formula, symmetry, system, theory, electron affinity [eV]
Ca8PN4(001) surface, "F-43m, #216", 10.5 Å thin film, vdW-DF-C09, 0.91
LaHCl2, R3m, "sheet, 2 layers", r2SCAN+D3(BJ)-ATM+SOC, 3.25
Sn2Ge3Se2Te3, R3m, "(11-20) surface, 4.2 Å film", SCAN, 3.96
Ga5P2AsSb2, Imm2, "(100) surface, 8.1 Å film", HSE06, 3.84
Ga2BP3, P3m1, "(11-20) surface, 3.6 Å film", HISS, 3.66
KNaZnO2, C2/c, "(010) surface, 9.6 Å film", r2SCAN+D4, 0.87
CsMnInCl6, P312, "(11-20) surface, 13.1 Å film", r2SCAN+rVV10, 3.82
FrCuO2, Cmcm, "(100) surface, 11.0 Å film", HSE06, 1.81
CdSnSb2, -, "(110)-cut slab, around 14 Å in thickness", r2SCAN, 4.42
NdSeF, P4/nmm, "(100) surface, 4.0 Å film", TM, 4.78
RbAgF2(10-10) surface, "R-3m, #166", 3.5 Å thin film, r2SCAN, 2.48
Rb2TeO2F4(110) surface, "C2/m, #12", 20.7 Å thin film, r2SCAN, 2.07